| Crystal | System | Theory | Unit-cell parameter a [Å] | c-axis length [Å] | Mean dopant–neighbour distance over the 4 closest atoms [Å] | Relative change in volume per atom [%] |
|---|---|---|---|---|---|---|
| chalcopyrite magnesium silicon arsenide | manganese substitutional on silicon, 1 in 8 | r²SCAN | 5.922 | 10.73 | 2.416 | 0.582 |